First-principles data

rutile GeO2 (P42/mnm), Cd on Ge's site by r2SCAN meta-GGA → net atomic charge of Cd from Bader analysis, defect charge state 0 1.61 e, net atomic charge of Cd from Bader analysis, defect charge state -2 1.39 e